Simulation summary

According to r²SCAN, the (010) surface of La6RuTe5 in C2/m (13.4 Å film) has an average nearest-neighbor distance of 3.011 Å, a separation of the film's two opposite outermost atomic planes of 11.60 Å and a minimum nearest-neighbour distance of 2.609 Å.
At the HSE06 level, a (11-20) slab of ordered AlP0.4Sb0.6 in R3m, no. 160 (8.3 Å film) shows a surface formation energy of 0.59 J m⁻².
According to r²SCAN+rVV10, a (110) slab of Ba1 In1 Pd1 in C2/m, no. 12 (8.8 Å film) has a work function φ of 3.55 eV.
At the PBEsol level, a (010) slab of Ba2 Ca1 Mo1 O6 in C2/m, no. 12 (8.8 Å film) shows a calculated E_g^dir of 1.998 eV.
According to PBEsol, NaBC in P63/mmc has a formation enthalpy of -0.03 eV per atom.
According to r²SCAN, substitutional Sc on the Y site in Ru1 Sn3 Y1 in I4mm, no. 107 (1 in 5) has an energy of substitution of 1.18 eV.
At the r²SCAN level, a (001) slab of Co1 Mn1 Ni2 Pt2 in P2/m, no. 10 (12.7 Å film) shows an average nearest-neighbor distance of 2.565 Å, a separation of the film's two opposite outermost atomic planes of 10.62 Å and a minimum nearest-neighbour distance of 2.545 Å.
According to OFR2, a neutral missing Ge atom in Ge2 Mo3 Si1 Ti3 in P31m, no. 157 (27-atom cell) has a density of states within about 0.4 eV of the Fermi energy of 0.721 states/eV per atom.
At the r²SCAN level, the (100) surface of ScIn3AlN5 in Imm2 (5.1 Å film) (remark: doubtful: the gap is so narrow that the bands may be crossed or inverted) shows a calculated E_g^dir of 0.203 eV.
According to optB88-vdW, the (11-20) surface of Nb4GaC2P in P-6m2 (6.4 Å film) has a density of states within about 0.2 eV of the Fermi energy of 0.681 states/eV per atom.
According to optB88-vdW, a neutral Si-on-Pd antisite (11-fold site) in YPd5Si in P4/mmm (28-atom cell, from the pure elements) (remark: doubtful: it includes the strain energy of another functional's geometry) has an energy of formation of 2.01 eV.
According to PET-OMAD-S (machine-learned potential), a neutral In-on-Bi antisite (site 1 of 2) in Bi1 In1 Ni2 in P-6m2, no. 187 (36-atom cell, from the pure elements) has an energy of formation of -0.40 eV.
According to PBE0, substitutional Ni on the Pd site (site 3 of 3) in vysotskite (palladium(II) sulfide) in P42/m, no. 84 (1 in 16) has a calculated widest band gap in the vicinity of the Fermi level of 1.547 eV and a calculated energy of the lowest unoccupied state relative to the highest occupied state of 1.547 eV. Measurements on PdS (P42/m) find a band gap of 1.6 eV (approximate, n-type).
At the r²SCAN-L level, a neutral missing Zr atom (4-fold site) in C2 Ga1 Zr4 in Cmcm, no. 63 (42-atom cell) shows a density of states within about 0.4 eV of the Fermi energy of 0.519 states/eV per atom.
According to PBEsol, Au7 Cu1 Pd2 Sn6 in Pm, no. 6 has a density of states within about 0.4 eV of the Fermi energy of 0.355 states/eV per atom.
According to HSE03, a (110) slab of S1 Sb4 Sc5 in I4/mmm, no. 139 (11.4 Å film) has a calculated band gap E_g of 0.00 eV.
According to HSE06, a (110) slab of L21 HfNi2Sn (4.4 Å film) has a density of states within about 0.2 eV of the Fermi energy of 0.522 states/eV per atom.
According to rVV10, Mo1 Nb1 S8 Ta1 Zr1 in Pmm2, no. 25 (remark: doubtful: two programs disagree under rVV10) has a density of states within about 0.4 eV of the Fermi energy of 0.492 states/eV per atom.
At the r²SCAN level, the (100) surface of HgS in Pmn21 (3.8 Å film) shows an ionization potential (IP) of 5.46 eV. In the lab, HgS (phase not stated) shows an ionisation energy of 5.9 eV (photoelectric threshold).
According to SevenNet-0 (machine-learned potential), substitutional Ru on the Ti site in antiferrodistortive strontium titanium oxide (1 in 8) has an energy of substitution of 6.85 eV.
According to r²SCAN, a (010) slab of S5 Sc6 Se1 in C2/m, no. 12 (5.5 Å film) has a density of states within about 0.2 eV of the Fermi energy of 0.656 states/eV per atom.
According to LDA, a neutral Se-on-Si antisite (next to 2 Se and 2 Si) in a sheet of Se1 Si2 (24-atom cell) (remark: doubtful) has an ionization potential (IP) of 4.73 eV.
According to HSE06, Au1 Ba2 I1 O2 in R-3m, no. 166 has a V/N of 28.8 Å^3/atom.
At the vdW-DF3-opt1 level, the (010) surface of InGaS2 in P21/m (5.5 Å film) shows an ionization potential (IP) of 5.35 eV.
At the PBEsol level, Ta substituting for In in zinc-blende InP in F-43m (1 in 16) shows an energy of substitution of 1.60 eV.
At the PBEsol level, a neutral Pt-on-Ca antisite (20-fold site) in Al2 Ca3 Pt7 in C2/m, no. 12 (36-atom cell) shows a density of states within about 0.4 eV of the Fermi energy of 0.423 states/eV per atom.
At the PET-OMat-S (machine-learned potential) level, CaMgLa4Se6 in P2/m shows a θ_D from the mean sound velocity of 248.8 K.
According to WC, Fe4ZnGa in C2/m has a magnetic moment per atom of 1.49 Bohr magnetons per atom.
According to v2-sregTM, a neutral Si-on-In antisite in a sheet of In1 S3 Si1 (30-atom cell) (remark: doubtful) has an electron affinity χ of 4.72 eV.
According to BEEF-vdW, N3 Si2 Ti5 in Immm, no. 71 has a density of states within about 0.4 eV of the Fermi energy of 0.674 states/eV per atom.
According to HSE06, a neutral missing O atom (next to 1 Ag and 3 Ga) in Ag2 Cr1 Ga1 O4 in C2/m, no. 12 (32-atom cell, from the pure elements) (remark: doubtful: it includes the strain energy of another functional's geometry) has an energy of formation of 4.00 eV.
According to PBEsol, a (101) slab of Ag1 Cu1 Ga4 in P4/mmm, no. 123 (13.7 Å film) (remark: doubtful: the cells may differ in a second way, such as a distortion that only some of them made, so their differences needn't come from the stated change) has a work function φ of 4.30 eV.